Calculated properties

r2SCAN run on CaIrAsO6 [No. 163], 193Ir Mössbauer spectrum finished: Ir Mössbauer isomer shift with respect to iridium metal = -0.01 mm/s
r2SCAN run on MnCoIrSn [No. 216], 193Ir Mössbauer spectrum finished: Ir Mössbauer isomer shift with respect to iridium metal = -0.29 mm/s, quadrupole splitting (QS) at the Ir site = 0.00 mm/s